amorphous SiO₂ capped with amorphous HfO₂, O vacancy (charge 0; 3.1 Å into the amorphous SiO2 from the interface; nearest its centre are Si at 1.4 Å, Si at 1.4 Å and O at 2.2 Å) in a stack by PBEsol on HSE06 geometries (remark: atoms' shifts narrowly missed their lab check; one small model of the interface) → initial-state O 1s binding-energy shift caused by the defect (one atom 3.3 Å from the defect's centre, the higher in value of 2 sorts there) 0.18 eV, initial-state O 1s binding-energy shift caused by the defect (one atom 3.6 Å from the defect's centre, the lower in value of 2 sorts there) -0.04 eV, initial-state O 1s binding-energy shift caused by the defect (one atom 3.6 Å from the defect's centre, the higher in value of 2 sorts there) 0.09 eV, initial-state Si 2p binding-energy shift caused by the defect (one atom 3.6 Å from the defect's centre) -0.05 eV, initial-state O 1s binding-energy shift caused by the defect (one atom 3.7 Å from the defect's centre) 0.00 eV